First-principles data

crystal, space group, case, functional, remark, Arrhenius activation energy at 300 °C of the net-transport (not tracer) diffusivity of La (along c) [eV], log10 of the net-transport (not tracer) diffusivity of La in cm²/s at 100 °C (along c), log10 of the net-transport (not tracer) diffusivity of La in cm²/s at 300 °C (along c), log10 of the net-transport (not tracer) diffusivity of La in cm²/s at 400 °C (along c)
lanthanum disilicide (LaSi2), I4_1/amd, 0.2 atomic percent excess silicon, RPBE + transition-state theory with r2SCAN vibrations, the same calculation in r2SCAN missed its lab check on diffusion in compounds; leaves out a mechanism that could be faster; a lower path may exist, 2.78, -39.4, -26.2, -22.6